{"formula": "gas-phase reaction WOCl4 + NH3 → WOCl3(NH2) + HCl", "xc": "ωB97M(2)//PBE0-D3(BJ)", "remark": "not checked against measurements", "ΔrH(298 K) [kJ/mol]": 21.4}
{"formula": "wurtzite AlN with 8.33% In and 8.33% Lu on the cation sublattice", "case": "single-domain, fully relaxed Al40In4Lu4N48 supercell, one special quasi-random structure", "xc": "r2SCAN+rVV10", "e33 (clamped-ion) [C m⁻²]": -0.50, "internal-relaxation part of the piezoelectric stress coefficient e33 [C m⁻²]": 2.07, "clamped-ion C33 [GPa]": 432}
{"formula": "a-In2O3", "case": "O atom (neighbours In at 2.11 Å (which has 5 O), In at 2.12 Å (6 O), In at 2.13 Å (6 O), In at 2.34 Å (6 O)), undefected host, quenched structure no. 3, broadening width 1 eV, energies corrected to reproduce the experimental peak in ZnO", "xc": "r2SCAN with a full core hole", "remark": "not checked against measurements; a learned potential made the glass", "absolute height of the 1st of 4 peaks in the oxygen K-edge absorption spectrum [Mb]": 1.24, "X-ray absorption cross-section σ at the 2nd of 4 O K-edge peaks [Mb]": 0.80, "absolute height of the 3rd of 4 oxygen K-edge absorption peaks [Mb]": 0.83, "O K-edge XAS peak cross-section (peak 4 of 4) [Mb]": 0.29}
{"formula": "polar o-phase (Pca21) Hf0.75Zr0.25O2 containing uncompensated O vacancies at a site concentration of 1.56%", "case": "no applied stress, Hf24Zr8O63 quasirandom supercell (one configuration), homogeneous reversal via polar-spacer layer interchange", "xc": "r²SCAN", "remark": "the same calculation in r2SCAN+rVV10 missed its lab check; another path to the same state is lower; real films switch at far lower fields", "Ec (intrinsic, max. path slope, forward) [MV/cm]": 14.2, "intrinsic switching field from the maximum slope of the energy path, backward [MV/cm]": 13.8}
{"formula": "cubic CoSi2", "sg": "Fm-3m", "case": "freestanding (110) thin film (t = 1.13 nm), 6 monolayers, 300 K, transport along [1-10]", "xc": "r²SCAN", "remark": "not checked against measurements", "ballistic-limit G/W (chemical potential shift Δμ = -0.2 eV) [G₀/nm]": 7.96, "ballistic-limit G/W (chemical potential shift Δμ = -0.1 eV) [G₀/nm]": 7.78, "ballistic-limit G/W (chemical potential shift Δμ = +0.1 eV) [G₀/nm]": 10.7, "ballistic-limit G/W (chemical potential shift Δμ = +0.2 eV) [G₀/nm]": 11.0}
{"formula": "4H-CSi", "sg": "P63mc", "case": "substitutional molybdenum on the carbon site (Mo_C), 2b site, CN = 4 (Si), d_avg = 1.88 Å", "xc": "r²SCAN", "closest molybdenum–carbon distance, charge state +3 [angstrom]": 2.17, "Δr(Mo) from the lattice site, q = +3 [angstrom]": 1.62, "closest molybdenum–silicon distance, charge state +2 [angstrom]": 2.20, "Δr(Mo) from the lattice site, q = +2 [angstrom]": 1.55, "closest molybdenum–silicon distance, charge state +1 [angstrom]": 2.20, "Δr(Mo) from the lattice site, q = +1 [angstrom]": 1.22}
{"formula": "reduced-density amorphous InGaZnO4 (ρ = 4.75 g cm⁻³)", "case": "In atom (bonded to 6 O; 3.94 Å from the defect) at an O vacancy (charge 0; the missing O was bonded to 3 In; nearest metals In at 1.8 Å, In at 1.9 Å, In at 2.3 Å, Ga at 3.2 Å and Zn at 3.6 Å)", "xc": "LAK on r2SCAN geometries", "remark": "such values missed their lab check, which had only other elements; a learned potential made the glass", "C_Q (e²qQ/h) of ¹¹⁵In [MHz]": 246}
{"formula": "LaO⁺ + F + 2e⁻ channel in electron ionization of gaseous LaOF", "xc": "PBE0-D3(BJ)//ωB97X-D3(BJ)", "remark": "not checked against measurements", "thermodynamic threshold (T = 0 K) [eV]": 11.29}
{"formula": "interstitial O in non-crystalline Ga-Zn oxide of metal ratio Ga:Zn = 1:1", "case": "at a site where it rests at charge 0 as a peroxide ion, with O bonded to Zn at 2.02 Å, Ga at 2.04 Å, Zn at 2.25 Å, and O bonded to Zn at 1.99 Å, Zn at 2.02 Å", "xc": "HISS", "remark": "a learned potential made the glass; not checked against measurements, and a related check on crystals missed; one site in one model", "transition level (0/2−) below Ec [eV]": 1.88, "transition level (0/2−) above Ev [eV]": 2.21}
{"formula": "clean Mo(110)", "case": "reaction Mo(cht)(CO)3 → Mo(cht)(CO)2* + CO* (Mo(cht)(CO)3 = tricarbonyl(cycloheptatriene)molybdenum) at a full inhibitor layer of aniline (bound by aniline → C6H6N* + ½ H2; 2.6 per nm²), cell footprint 1.54 nm²", "xc": "optB88-vdW//r2SCAN+rVV10", "remark": "not checked against measurements; a higher saddle may lie on the way; from a constrained structure, not a true saddle", "apparent barrier (transition state vs. separated reactants) [eV]": 1.28, "change in transition-state energy due to the inhibitor (inhibited − uninhibited, most favorable site on each) [eV]": 5.93}
{"formula": "gaseous Ga(tBu)3⁻", "case": "doublet, anion of: tris(tert-butyl)gallium", "xc": "ωB97X-D3(BJ)", "energy of zero-point vibrations [eV]": 9.870}
{"formula": "In-Ga-Zn oxide (amorphous, 1:1:2 metal atomic ratio)", "case": "O atom (bonded to 1 Ga and 2 Zn; 3.84 Å from the defect) at an O vacancy (charge 0; the missing O was bonded to 2 In and 2 Zn; nearest metals Zn at 1.7 Å, In at 1.7 Å, In at 2.3 Å, Zn at 3.0 Å and Ga at 3.5 Å)", "xc": "r²SCAN", "remark": "such values missed their lab check; a learned potential made the glass; the structure isn't a minimum in HSE06", "NQCC C_Q for ¹⁷O [MHz]": 4.35, "electric-field-gradient (EFG) asymmetry η": 0.79}
{"formula": "amorphous hydrogenated silicon carbonitride (a-SiCN:H) containing 39 at.% hydrogen (Si36N22C28H54 model)", "case": "reaction Si-N + NH3 → Si-NH2 + H-N of one molecule with one Si-N bond, one bond selected for low product energy, r = 1.79 Å, CN(attacked Si) = 4 N, CN(leaving N) = 3 Si, angles to the bond at the leaving atom 112° and 127°", "xc": "r2SCAN+rVV10", "remark": "not checked against measurements; the glass is a bond-switching model", "initial-state energy (molecule next to the bond) referenced to the free gas and the bare glass [eV]": -0.43}
{"formula": "Al-doped HfO2/SiO2 gate stack on Si(001)", "case": "O atom (bonded to 2 Si at 1.60 to 1.64 Å with an angle of 152°; 3.3 Å from the defect's centre; 1.0 Å into the amorphous SiO2 from the Si/SiO2 interface at the channel's upper face) at a Si dangling bond (backed by three Si) (charge 0; spin moment 1 μB; 0.7 Å into the Si from the Si/SiO2 interface at the channel's upper face) in a stack", "xc": "PBEsol ΔSCF on HSE06 geometries", "remark": "atoms' shifts narrowly missed their lab check; one small model of the interface", "initial-state part of the O 1s shift (relative to the mean line inside the amorphous SiO2 on the channel's upper face without the defect) [eV]": 0.02, "final-state (screening) part of the O 1s shift (relative to the mean line inside the amorphous SiO2 on the channel's upper face without the defect) [eV]": -0.72}
{"formula": "amorphous ternary oxide containing indium and gallium in a mole ratio of 1 to 5", "case": "O atom (bonded to 3 Ga; 2.99 Å from the defect) at an O vacancy holding one H (charge -1; as H on metal; the missing O was bonded to 1 In and 2 Ga; nearest metals Ga at 1.9 Å, In at 2.0 Å, Ga at 2.4 Å, Ga at 3.4 Å and Ga at 3.6 Å)", "xc": "r²SCAN", "remark": "such values missed their lab check; a learned potential made the glass; metals trap two of the electrons, and in HSE06 such forms are almost never as stable as charge +1", "NQCC C_Q for ¹⁷O [MHz]": 4.94, "electric-field-gradient (EFG) asymmetry η": 0.34}
{"formula": "β-N4Si3", "case": "substitutional rhenium on the silicon site (Re_Si), net spin moment: 1 μB for charge +2, 2 μB for charge +1", "xc": "HSE06 + one-dimensional multiphonon theory", "remark": "other routes probably dominate; such values missed their lab check badly, and real capture can be far faster", "hole-capture cross section of the +1 charge state at 300 K, direct multiphonon process [cm²]": 5.7e-21, "hole-capture cross section of the +1 charge state at 150 K, direct multiphonon process [cm²]": 4.6e-22, "hole-capture cross section of the +1 charge state at 450 K, direct multiphonon process [cm²]": 1.7e-20, "Cp (300 K, direct multiphonon capture, defect charge q = +1 before capture) [cm³/s]": 6.6e-14, "apparent activation energy Eσ for hole capture at charge +1, from the cross-section near 300 K [eV]": 0.08}
{"formula": "gaseous Cu(hfac)2(NMe3)", "case": "hfac: hexafluoroacetylacetonato", "xc": "ωB97M-V//PBE0-D3(BJ)", "spin multiplicity of the ground state": 2}
{"formula": "hydroxylated m-ZrO2(-111) with 4.5 bridging OH/nm²", "case": "reaction O-H* + RuCp2 → O-Ru(C5H5)* + CpH (RuCp2 = bis(cyclopentadienyl)ruthenium), 1.33 nm² periodic slab, gas held at 10 Pa", "xc": "transition-state theory on HSE06-D3(BJ)//r2SCAN+rVV10", "remark": "r2SCAN+rVV10 missed its lab check on sticking probabilities", "Arrhenius activation energy at 250 °C, relative to the adsorbed state [eV]": 2.19, "log10 of the first-order rate constant for reaction of the adsorbed species, in s⁻¹, at 250 °C": -8.9, "log10(k_rev/s⁻¹) at 250 °C": 7.2, "log10 γ (γ = reaction probability per collision) at 250 °C": -16.4}
{"formula": "slab model of the orthorhombic Pca21 HfO2 (111) surface (free-standing, 5 cation layers)", "case": "polarization along c, 2 F⁻ adsorbed on the positive surface and 2 O replaced by F on the negative surface per 45 Å² cell", "xc": "one-shot HSE06 on r2SCAN+rVV10 orbitals and geometries", "remark": "not checked against measurements", "parent-crystal ΔE vs. bulk monoclinic (P21/c) [meV per cation]": 71.9, "shift in bulk-based ionization potential from the bare-slab value (averaged over both surfaces) [eV]": -0.90}
{"formula": "Si-terminated tetragonal MoSi2(112) with an adlayer of Br atoms", "case": "1.24 nm² of surface per periodic cell", "xc": "rev-vdW-DF2", "remark": "the surface itself rearranges", "work function at a coverage of 6.5 per nm² [eV]": 5.46, "average Bader charge per adsorbate at a coverage of 6.5 nm⁻² [e]": -0.58, "work function at a coverage of 8.1 per nm² [eV]": 5.26, "average Bader charge per adsorbate at a coverage of 8.1 nm⁻² [e]": -0.56, "work function at a coverage of 9.7 per nm² [eV]": 5.40, "average Bader charge per adsorbate at a coverage of 9.7 nm⁻² [e]": -0.55}
{"formula": "free-standing (010) nanosheet of β-Ga2O3 (C2/m) containing 10 layers of cations", "case": "indexed with a = 12.2 Å, b = 3.0 Å, c = 5.8 Å, coverage of 7 HF per 69 Å² on each surface", "xc": "LDA on r2SCAN+rVV10 geometries", "remark": "not checked against measurements", "specific surface energy (mean of both faces, relative to the crystal and free HF at 0 K) [J m-2]": -1.32, "energy relative to the bulk β (C2/m) phase and free HF at 0 K [meV per cation]": -286.0, "ΔE per adsorbed HF with respect to the clean film (negative when adsorption is favored) [eV]": -1.815}
{"formula": "the aqueous cleavage of the Si-O bond of Si(CH3)3-OSiH3 (a cluster model of a low-k organosilicate) by HF2⁻", "case": "3 further explicit waters, etchant at 1 mol/L, associative path", "xc": "DLPNO-CCSD(T)/CBS//B3LYP-D4 plus ωB97M-V/SMD solvation", "remark": "this method missed its lab check; the change with temperature is unreliable", "log10 of the per-bond transition state theory rate in s⁻¹ at 80 °C in 1 M etchant": -1.4}
{"formula": "clean Co(0001)", "case": "tricarbonyl(trimethylenemethane)ruthenium adsorbed on a full inhibitor layer of (dimethylamino)trimethylsilane (bound by SiMe3(NMe2) → SiC5H14N* + ½ H2; 2.0 per nm²), cell footprint 1.47 nm²", "xc": "r2SCAN+rVV10", "remark": "it binds more strongly between the inhibitors", "closest C···H contact, C of the molecule to H of an inhibitor [angstrom]": 2.57, "z-position of the precursor Ru relative to the top heavy atom of the undisturbed layer [angstrom]": 0.4, "net Bader charge of the adsorbed molecule [e]": -0.04}
{"formula": "gaseous MoOClI⁻", "case": "doublet, anion of: chloroiodooxomolybdenum", "xc": "ωB97X-D3(BJ)", "Mo-O internuclear distance [angstrom]": 1.655, "Mo-Cl internuclear distance [angstrom]": 2.341, "Mo-I internuclear distance [angstrom]": 2.657, "bond angle ∠(Cl–Mo–I) [°]": 123, "bond angle ∠(Cl–Mo–O) [°]": 121, "bond angle ∠(I–Mo–O) [°]": 116}